- the gas-phase dissociation RhMe(CO)2 → RhMe(CO) + CO: PBE0-D3(BJ)//ωB97X-D3(BJ) (remark: not checked against measurements) bond dissociation energy at 0 K 1.60 eV
- gas-phase dissociation NiCl2(NCMe) → NiCl2 + MeCN, NCMe: acetonitrile: B2GP-PLYP-D3(BJ)//ωB97X-D3(BJ) (remark: not checked against measurements) bond dissociation energy at 0 K 1.00 eV
- the gas-phase dissociation SiHClBrI → SiHBrI + Cl: PBE0-D3(BJ)//ωB97X-D3(BJ) (remark: not checked against measurements) bond dissociation energy at 0 K 4.43 eV
- loss of OCH₂CF₃ from TaCl₄(OCH₂CF₃) to give TaCl₄ in the gas phase: r2SCAN-D4//ωB97X-D3(BJ) (remark: not checked against measurements) bond dissociation energy at 0 K 3.99 eV
- dissociation of FeOBr into FeO and Br in the gas phase: r2SCAN-D4//ωB97X-D3(BJ) (remark: not checked against measurements; the double hybrid and the other functionals disagree) bond dissociation energy at 0 K 3.48 eV
- loss of OH from InH(OH) to give InH in the gas phase: r2SCAN-D4//ωB97X-D3(BJ) (remark: not checked against measurements) bond dissociation energy at 0 K 2.57 eV
- dissociation of MoCl(CO) into Mo(CO) and Cl in the gas phase: B2GP-PLYP-D3(BJ)//ωB97X-D3(BJ) (remark: not checked against measurements) bond dissociation energy at 0 K 4.88 eV
- the gas-phase dissociation AlF2(NH2) → AlF(NH2) + F: B2GP-PLYP-D3(BJ)//ωB97X-D3(BJ) (remark: not checked against measurements) bond dissociation energy at 0 K 6.74 eV
- loss of OH from Cd(OH)₂ to give Cd(OH) in the gas phase: CCSD(T)//ωB97X-D3(BJ) (remark: not checked against measurements) bond dissociation energy at 0 K 3.53 eV
- the gas-phase dissociation SiH3(hmds) → SiH3 + hmds, hmds: bis(trimethylsilyl)amido: r2SCAN-D4//ωB97X-D3(BJ) (remark: not checked against measurements) bond dissociation energy at 0 K 4.21 eV
- loss of NH₃ from BCl₂(NH₃) to give BCl₂ in the gas phase: CCSD(T)//ωB97X-D3(BJ) (remark: not checked against measurements) bond dissociation energy at 0 K 1.07 eV
- the gas-phase dissociation SiH2(PH3) → SiH(PH3) + H: B2GP-PLYP-D3(BJ)//ωB97X-D3(BJ) (remark: not checked against measurements) bond dissociation energy at 0 K 3.12 eV